DFT results

1. Co2Ag (No. 164), (10-10) face, 9.1 Å thin film: SevenNet-0 (machine-learned potential) specific surface energy 1.01 J/m^2
2. BaCu2In (No. 166), (11-20) face, 4.5 Å thin film: DFT-r2SCAN density of electronic states g(E) within roughly 0.2 eV on either side of the Fermi level 0.873 states/eV per atom
3. KNaC2 (No. 62): PET-OMAD-S (machine-learned potential) compression modulus 27 GPa
4. V12AuGa3 (No. 47), neutral vacant vanadium site (Va_V) (site 3 of 5), 32-atom supercell, referenced to the pure elements: DFT-r2SCAN ΔEf 1.98 eV
5. Hf2Zn2Ga (No. 127), substitutional Sn on the Ga site (Sn_Ga), site fraction 1/6: DFT-r2SCAN density of electronic states g(E) within roughly 0.4 eV on either side of the Fermi level 0.442 states/eV per atom
6. HfZrTaS6 (No. 156), substitutional Bi on the Ta site (Bi_Ta), site fraction 1/4: DFT-HSE06 density of electronic states g(E) within roughly 0.4 eV on either side of the Fermi level 0.149 states/eV per atom
7. CoNi2Cu (No. 166), (11-20) face, 7.4 Å thin film: BEEF-vdW WF 4.55 eV
8. Sr2Pt3InGe4 (No. 115), neutral Pt-on-Ge antisite (Pt_Ge) (site 2 of 3), 30-atom supercell, referenced to the pure elements: DFT-HSE06 (remark: doubtful: it includes the strain energy of another functional's geometry) ΔEf 0.59 eV
9. MgHgS2 (No. 8), (010) face, 10.3 Å thin film: SCAN+rVV10 EA 4.28 eV
10. GeBi2Se4 (No. 166), substitutional Ti on the Bi site (Ti_Bi), site fraction 1/8: LAK calculated widest band gap in the vicinity of the Fermi level 0.610 eV, calculated energy of the lowest unoccupied state relative to the highest occupied state 0.290 eV
11. Ca2PN3 (Cmce), (001) surface, 11.2 Å film: DFT-r2SCAN EA 1.31 eV
12. Zr4InC2S (P-6m2): WC density of electronic states g(E) within roughly 0.2 eV on either side of the Fermi level 0.246 states/eV per atom
13. Hf2Pd3Ag (No. 99), (110) face, 9.7 Å thin film: PET-OMat-S (machine-learned potential) specific surface energy 1.42 J/m^2
14. Y2NiN2 (No. 139), substitutional Co on the Ni site (Co_Ni), site fraction 1/5: TM (remark: doubtful: it includes the strain energy of another functional's geometry) substitution energy 0.35 eV
15. Sr2In3 (No. 12), substitutional Hg on the In site (Hg_In) (9-fold site), site fraction 1/18: vdW-DF3-opt1 density of electronic states g(E) within roughly 0.4 eV on either side of the Fermi level 0.763 states/eV per atom
16. aluminium orthovanadate (AlVO4) (No. 216): AM05 calculated widest band gap in the vicinity of the Fermi level 3.447 eV, calculated energy of the lowest unoccupied state relative to the highest occupied state 3.447 eV
17. La6RhZn2 (No. 189), neutral Rh-on-Zn antisite (Rh_Zn), 27-atom host supercell: vdW-DF2 density of electronic states g(E) within roughly 0.4 eV on either side of the Fermi level 1.258 states/eV per atom
18. Pt5Al (No. 189), neutral vacant Al site (Va_Al), supercell size: 36 atoms, chemical potential limit: Al-rich: r2SCAN+SOC (remark: doubtful: it includes the strain energy of another functional's geometry) ΔEf 3.72 eV
19. Zr4TiIn5 (No. 123), (110) face, 6.5 Å thin film: DFT-HSE06 WF 3.99 eV
20. CsMgAgSe2 (No. 12), neutral vacant Ag site (Va_Ag), 30-atom host supercell: DFT-PBEsol total spin moment per cell 0.999 μB, maximum local spin moment 0.251 μB
21. germanium disulphide (GeS2) (No. 137): HSE06+D3(BJ) calculated band gap 2.36 eV; vs expt.: GeS2 (amorphous, glass): optical gap = 3.2 eV (approximate)
22. Nb2CuC (No. 194), (11-20) face, 6.2 Å thin film: DFT-r2SCAN average nearest-neighbor distance ⟨dNN⟩ 2.149 angstrom, slab thickness d between the centres of the outermost atoms 4.645 angstrom, shortest interatomic distance 2.039 angstrom
23. MgSc6Ir5 (No. 71): DFT-HSE06 calculated band gap 0.00 eV
24. HfPd2In (No. 123), with +1.6% equibiaxial strain parallel to (001) in the ordered crystal's frame: DFT-PBEsol density of electronic states g(E) within roughly 0.4 eV on either side of the Fermi level 0.543 states/eV per atom